Simulation summary

CuAl2-type Fe2B by r²SCAN → ρ 7.41 g/cm^3, decomposition energy (negative if stable) -28 meV per atom, cohesive energy 5.42 eV per atom, electronic density of states at the Fermi level N(EF) 0.51 per eV per atom; vs lab value: density = 7.3 g/cm³ (298 K)
HgMg2Te3 (#43) by r²SCAN → ρ 5.10 g/cm^3, decomposition energy (negative if stable) 11 meV per atom, cohesive energy 2.55 eV per atom
MoCrSe4 (#6) by r2SCAN+rVV10 → ρ 6.31 g/cm^3, decomposition energy (negative if stable) 107 meV per atom, cohesive energy 4.04 eV per atom
Cs6Al4O10 (#44) by r²SCAN → ρ 4.19 g/cm^3, decomposition energy (negative if stable) 75 meV per atom, cohesive energy 4.72 eV per atom
RbCs2AsTe3 (#15) by r2SCAN+rVV10 → ρ 4.47 g/cm^3, decomposition energy (negative if stable) 12 meV per atom, cohesive energy 2.77 eV per atom
Mn3SbTe2 (#8) by r²SCAN → ρ 4.86 g/cm^3, decomposition energy (negative if stable) 176 meV per atom, cohesive energy 3.10 eV per atom, electronic density of states at the Fermi level N(EF) 0.26 per eV per atom
Pb4Sn2Ta2O13 (Imm2) by r²SCAN → ρ 9.05 g/cm^3, decomposition energy (negative if stable) -15 meV per atom, cohesive energy 5.48 eV per atom
AgCs2SbSe4 (#70) by r2SCAN+rVV10 → ρ 4.78 g/cm^3, decomposition energy (negative if stable) 26 meV per atom, cohesive energy 3.05 eV per atom